Calculated properties

When AlGeS₃ (space group P3̄1m, trigonal) is calculated with rev-vdW-DF2 (remark: doubtful), the CBM effective mass is 0.43 m0.

When Sn₃As₄ (space group P4̄3m, cubic) is calculated with r²SCAN, the CBM effective mass is 0.14 m0.

When GeSe2 (space group I-42d) (at 8 GPa) is calculated with r²SCAN, the CBM effective mass is 0.35 m0.

We ran r²SCAN+rVV10 on MnGeO₂ (space group Cmc2₁, orthorhombic) (+2% biaxial strain parallel to (010), zero out-of-plane strain) and found that its CBM effective mass is 0.49 m0.

We ran r²SCAN+D3(BJ) on urea (CH₄N₂O) (at 2 GPa) and found that its CBM effective mass is 0.76 m0.

When ZnHgSeTe (space group P1, triclinic) (P1 chemical order, 58% hetero-pairs) is calculated with r²SCAN, the CBM effective mass is 0.04 m0.

When Pb₂Sn₂SSe₃ (space group P3m1, trigonal) (at 1.5 GPa) is calculated with r²SCAN (remark: doubtful), the CBM effective mass is 0.24 m0.

When ScNa₃Cl₆ (space group R3, rhombohedral) is calculated with GGA-PBEsol (remark: doubtful), the CBM effective mass is 5.68 m0.

When Lu₃Si₅N₉O (space group Pbcm, orthorhombic) is calculated with r²SCAN, the CBM effective mass is 0.82 m0.

We ran rVV10 on CBr₂Se₄ (space group Pna2₁, orthorhombic) (+0.75% uniaxial deformation along [010]) (remark: doubtful: it relaxed to a cell whose proportions differ from the given one's by over 8%) and found that its CBM effective mass is 0.46 m0.

When Lu₄Cu₄Se₇S (space group Imm2, orthorhombic) is calculated with GGA-PBEsol, the CBM effective mass is 0.24 m0.

When Tl₂BaSe₂O₈ (space group R3̄m, rhombohedral) is calculated with GGA-PBEsol, the CBM effective mass is 0.56 m0.

When InSc₂LuN₄ (space group P2/m, monoclinic) is calculated with GGA-PBEsol, the CBM effective mass is 0.23 m0.

When InVO4 (space group I41/a) (+3% shear strain between [100] and [001]) is calculated with HSE, the CBM effective mass is 1.01 m0.

We ran r²SCAN+D3(BJ) on C₁₈H₁₂P₄ (space group P1̄, triclinic) (at 2 GPa) and found that its CBM effective mass is 0.45 m0.

We ran LDA on C₆H₂₂Br₄N₂Sn (space group P1̄, triclinic) and found that its CBM effective mass is 0.90 m0.

When CaPb2Te3 (space group Immm) is calculated with r²SCAN, the CBM effective mass is 0.17 m0.

We ran r²SCAN+D3(BJ) on C₂₆H₈Br₂F₁₄N₂O₄ (space group P1̄, triclinic) (remark: doubtful: two programs disagree under rVV10) and found that its CBM effective mass is 3.77 m0.

When MnMg₄STe₄ (space group I4̄, tetragonal) is calculated with GGA-PBEsol (remark: doubtful), the CBM effective mass is 1.76 m0.

We ran optB88-vdW on gallium(II) chloride (space group Cm, monoclinic) (remark: doubtful) and found that its CBM effective mass is 3.68 m0.

When LiSeAsS (space group Cm, monoclinic) is calculated with GGA-PBEsol, the CBM effective mass is 0.09 m0.

We ran GGA-PBEsol on PbHg3S4 (space group P-43m) and found that its CBM effective mass is 0.52 m0.

When copper(I) dicyanamide (space group Cmcm, orthorhombic) ([001]–[100] shear strain: +2.4%) is calculated with r²SCAN+D3(BJ), the CBM effective mass is 0.37 m0.

When Ba2SrPbS4 (space group P2/m) is calculated with SCAN+rVV10 (remark: doubtful), the CBM effective mass is 0.48 m0.